Calculated properties

Crystal	Symmetry	Case	Functional	Remark	Result
AlN(10-10), with one NH2 on each top Al and one H on each top N	-	band of the scissor of NH2 bonded to Al (one mode per cell) at the reacting site after the step N-H* + SiMe3(NMe2) → N-SiMe3* + HNMe2, 0.9 nm² cell	r2SCAN+rVV10	the product may have lower forms	harmonic normal-mode frequency 1570 1/cm; ν̃_harm with H replaced by ²H 1159 1/cm
gaseous PF2Cl⁻	-	doublet, anion of: chlorodifluorophosphine	ωB97X-D3(BJ)	-	shortest center-to-ligand P-F distance 1.611 Å; longest center-to-ligand P–F distance 1.687 Å; P–Cl distance 2.603 Å; smallest angle subtended at phosphorus by its chlorine and fluorine neighbours 86 deg; maximum Cl-P-F angle 177 deg; angle between two P–F bonds 91 deg
H₂O₂/α-cristobalite SiO₂(101) with 4.9 Si–CH₃ nm⁻²	-	molecular adsorption, coverage 0.61 nm⁻²	r2SCAN+rVV10	-	adsorption-induced deformation energy of the surface 0.05 eV; adsorbate deformation energy 0.05 eV; ΔE_int of the deformed adsorbate and slab -0.59 eV; nonlocal dispersion contribution to the adsorption energy -0.16 eV; ZPE change on adsorption 0.06 eV; highest adsorbate harmonic frequency 3673 1/cm
the aqueous cleavage of the Ti-O bond of Ti(OH)3-OTi(OH)3 (a cluster model of TiO2) by OH⁻	-	3 further explicit waters, etchant at 1 mol/L, hydrolysis	ωB97M-V/C-PCM//B3LYP-D4	this method missed its lab check; includes the metal's uptake of water; the metal may hold too few waters; forms with a further bridge, which can be much lower, were left out	free energy of the pre-reaction complex with respect to the isolated reactants at 25 °C -50.6 kJ/mol; activation free energy ΔG‡ for breaking the Ti-O bond at 25 °C (referenced to infinitely separated reactants) -16.6 kJ/mol; ΔG(separated reactants → product complex) at 25 °C -27.1 kJ/mol
SiH₂Cl₂ adsorbed on freestanding monolayer h-BN	-	molecular adsorption, coverage 0.74 nm⁻²	ωB97M-V//r2SCAN+rVV10	not checked against measurements	ΔE_ads (negative means binding) -0.37 eV
CH₃CNCH + O → CH₂CNCH + OH reaction with all species adsorbed on Ir(111)	-	-	r2SCAN+rVV10//rev-vdW-DF2	the same calculation in rev-vdW-DF2 missed its lab check	activation barrier with respect to the separately adsorbed reactants 1.15 eV
N(CH₃)₂ transfer from adsorbed AlH₂(N(CH₃)₂) to the Al-terminated Al₃Ti(110) surface (leaving adsorbed AlH₂)	-	-	optB88-vdW//rev-vdW-DF2	the same calculation in rev-vdW-DF2 missed its lab check	transition-state energy relative to the adsorbed reactant 0.89 eV; E_TS − E(gas-phase reactant) -1.34 eV
normal As–As bond in the vicinity of the In₀.₅Ga₀.₅As(001)/Al₂O₃ interface (In₀.₅Ga₀.₅As with As termination)	-	1.2 Å into the In0.5Ga0.5As from interface 2, the lower As-terminated (001) face of In0.5Ga0.5As against Al2O3, total charge 0, reaction: As-As + H2O → As-OH + H-As	r2SCAN+rVV10	one path at one site in one model; an end point may not be fully relaxed; a doubtful saddle; no saddle lies above both ends; more than one step, with one saddle converged; not checked against measurements	activation energy of the reverse reaction 0.00 eV
fcc Cu(100) slab with one H adsorbate atom per surface supercell	-	102 Å² surface supercell	r2SCAN	not checked against measurements	fraction of reflected electrons with conserved in-plane wavevector 0.81; interband reflection probability of electrons 0.00
monoclinic HfO₂	P2₁/c	Mo substitutional on Hf (Mo_Hf), charge +1, spin 1/2, about C1 symmetry, nucleus: Hf with 7 O at 2.04 to 2.23 Å, 3.41 Å from the atom with the most spin	PBEsol on HSE06 geometries	hardly checked against measurements for such a metal; the isotropic part lacks core polarization	Hf-177 isotropic HFCC 27.8 MHz; ¹⁷⁷Hf anisotropic hyperfine parameter b (A∥ = a + 2b) 1.32 MHz
pristine TiN(100)	-	MoCl5 adsorbed on a full inhibitor layer of 1,3-dimethylimidazol-2-ylidene (bound by IMe → C5H7N2* + ½ H2; 3.4 per nm²), 1.78 nm² surface unit cell	rev-vdW-DF2//r2SCAN+rVV10	not checked against measurements	non-dissociative adsorption energy (negative if bound) -3.77 eV
the reaction CFO* → CF* + O* on W(110)	-	-	rev-vdW-DF2	not checked against measurements	energy change of the surface reaction, each species adsorbed on its own -1.73 eV
gas-phase dissociation AlMe(OH2) → Al(OH2) + CH3	-	-	B2GP-PLYP-D3(BJ)//ωB97X-D3(BJ)	not checked against measurements; a structure keeps a stray imaginary mode	bond dissociation energy at 0 K 2.93 eV
ion-pair production in the gas phase (e + SiHBr₂ → SiHBr⁺ + Br⁻ + e)	-	-	CCSD(T)//ωB97X-D3(BJ)	not checked against measurements	thermochemical threshold E_th(0 K) 8.33 eV
polar orthorhombic (Pca2_1) HfO₂, La on 6.25% of cation sites, Sc on 6.25% of cation sites, compensating O vacancies on 3.12% of O sites	-	fully relaxed, single Hf₂₈La₂Sc₂O₆₂ SQS	PBEsol	not checked against measurements	mean optical dielectric constant 5.10
Zr	P63/mmc	N trapped at a vacancy, N next to 5 Zr	PBEsol on rescaled r2SCAN geometries	not checked against measurements; a site further from the vacancy may bind it more	vacancy trapping energy of interstitial nitrogen neglecting zero-point energy (positive when trapping is favorable) -0.55 eV; N–vacancy binding energy (relative to interstitial N, positive for attraction, with r2SCAN ZPE correction) -0.54 eV
Sc-doped tetragonal (P42/nmc) Hf₀.₅Zr₀.₅O₂ with Sc on 6.25% of cation sites and compensating vacancies on 1.56% of O sites	-	fully relaxed, single Hf₁₅Zr₁₅Sc₂O₆₃ SQS	r2SCAN+rVV10	this method missed its lab check; functionals disagree widely	ε_r^S (static, mean) 57.0; ε_min^S (static, smallest principal value) 19.1; intermediate principal low-frequency dielectric constant at constant strain, ionic plus electronic 68.9; largest principal static dielectric constant at fixed strain 83.1
4H-SiC	P63mc	B on C's site, 4H polytype, quasi-cubic (k) C site, charge -1, no free-carrier scattering, averaged over directions	HSE06 (partly with r2SCAN force constants) + T-matrix and Boltzmann transport	the same calculation in r2SCAN missed its lab check on dopants that give free carriers; the defect's scattering is probably a little low; the change in the bonds probably reaches beyond the atoms calculated	κ_L at 300 K with 1 × 10¹⁷ defects/cm³ 472 W/mK; lattice thermal conductivity κ_L (300 K, 1e18 defects/cm³) 471 W/mK; lattice thermal conductivity at 300 K for a defect concentration of 1 × 10¹⁹ cm⁻³ 467 W/mK; κ_L at 300 K with 1 × 10²⁰ defects/cm³ 433 W/mK; 300 K lattice thermal conductivity at a defect density of 1E21 cm-3 306 W/mK
amorphous GaZnO_x (Ga/Zn = 1/1)	-	H atom (neighbours Ga at 1.56 Å (which has 2 O), Ga at 1.96 Å (4 O); nearest O at 2.30 and 2.50 Å) at an O vacancy holding one H (charge 0; as H on metal; the missing O was bonded to 1 Ga and 2 Zn; nearest metals Ga at 1.6 Å, Zn at 1.7 Å, Zn at 2.3 Å, Ga at 3.2 Å and Ga at 3.4 Å)	LAK on r2SCAN geometries	not checked against measurements; a learned potential made the glass; this form is never the stable one in HSE06	isotropic ¹H HFCC 143 MHz; principal ¹H hyperfine coupling constant of least magnitude 141 MHz; principal hyperfine parameter A_ii of ¹H (second largest in magnitude) 142 MHz; principal value of A(¹H) with the largest magnitude 146 MHz
the reaction MoCp(CO)(NO)* → MoCp(NO)* + CO* on Mo(111)	-	-	harmonic transition-state theory on RPBE//rev-vdW-DF2	a reactant or product has no intact minimum; further bonds break past the saddle	log10 of the forward rate coefficient in s⁻¹ at 200 °C 7.7; log10 of the forward rate coefficient in s⁻¹ at 300 °C 8.5; log10 of the forward rate coefficient in s⁻¹ at 400 °C 9.1
protolytic elimination of HCl from TiCl₄ + H₂O₂ to form Ti(OOH)Cl₃ in the gas phase	-	-	CCSD(T)//ωB97X-D3(BJ)	the same calculation in ωB97M-V missed its lab check on transition metals' reaction enthalpies	enthalpy change from reactants to products at 298 K -12.3 kJ/mol
palladium vacancy on the Pd/Si-terminated (112̄1) face of Pd₂Si in the Fe₂P structure	-	surface atoms displaced to the lowest-energy structure found in the as-cut cell	r2SCAN + transition-state theory with r2SCAN vibrations	this method missed its lab check on pure metals' adatoms; the vibrations may not be converged with the k-points; the crystal distorts easily, so it may depend on the cell; may be far off, as the crystal is nearly unstable; the path runs obliquely to this direction	base-10 logarithm of the defect diffusion coefficient (cm²/s) parallel to [112̄] at 300 °C -11.3; log10 of the surface mass-transport diffusivity δD (cm³/s) at 100 °C along [112̄], stoichiometric crystal -32.5; log10 of the surface mass-transport diffusivity δD (cm³/s) at 300 °C along [112̄], stoichiometric crystal -24.5; log10 of the surface mass-transport diffusivity δD (cm³/s) at 400 °C along [112̄], stoichiometric crystal -22.4
amorphous form of InGaZnO₄	-	Zn atom (neighbours O at 1.92, 1.96 and 1.97 Å; nearest metal Ga at 2.94 Å; 1.75 Å from the defect) with the most spin in its sphere at an O vacancy (charge +1; the missing O was bonded to 3 In and 1 Zn; nearest metals Zn at 1.8 Å, In at 2.2 Å, In at 2.4 Å, In at 2.5 Å and Zn at 3.0 Å)	r2SCAN	not checked against measurements; a learned potential made the glass; the isotropic part lacks core polarization; this form is never the stable one in HSE06	⁶⁷Zn isotropic hyperfine parameter A_iso 310 MHz; smallest-magnitude ⁶⁷Zn A-tensor principal component 300 MHz; principal value of A(⁶⁷Zn) with the second-largest magnitude 300 MHz; principal ⁶⁷Zn hyperfine coupling constant of largest magnitude 331 MHz
c-Si	-	Ga–Pt complex (Ga_Si–Pt_Si), spin magnetic moments of 1 and 0 μB in charge states 0 and -1, respectively	HISS	the spin is unsure; such barriers missed their lab check, and real ones can be far lower	Marcus barrier for electron capture in charge state 0 0.12 eV; Marcus activation energy for hole capture by the defect in charge state -1 0.62 eV